Within rev-vdW-DF2, RbSr(CO3)F (P-6m2) is found to have a net spin moment of 0.0 μB per atom.

Within HSE06+D3, GaGeTe (R-3m) is found to have a net spin moment of 0.0 μB per atom.

Within DFT (r2SCAN), K3Ta2O7 (I4/mmm) (remark: the magnetic order is undecided) is found to have a net spin moment of 0.1 μB per atom.

ullmannite-type IrSbSe was studied in r2SCAN+rVV10, where its net spin moment equals 0.0 μB per atom.

Ta$_4$NiAl (P4/mcc) was studied in DFT (r2SCAN), where its net spin moment equals 0.0 μB per atom.

Within r2SCAN+rVV10, LiYbSb (Pnma) is found to have a net spin moment of 0.0 μB per atom.

Within DFT (r2SCAN), α-LuAlB$_4$ is found to have a net spin moment of 0.0 μB per atom.

Within DFT (r2SCAN), NaInTi(PO4)2(SO4) (Cc) is found to have a net spin moment of 0.0 μB per atom.

Within r2SCAN+rVV10, Cu2ZnSnS4 (I-4) is found to have a net spin moment of 0.0 μB per atom.

Ca2Pt2Ag (Immm) was studied in DFT (r2SCAN), where its net spin moment equals 0.0 μB per atom.

Within DFT (r2SCAN), La5IrSe4 (I4/m) is found to have a net spin moment of 0.0 μB per atom.

In$_2$(CN$_2$)$_3$ (R$\bar{3}$c) was studied in DFT (r2SCAN), where its net spin moment equals 0.0 μB per atom.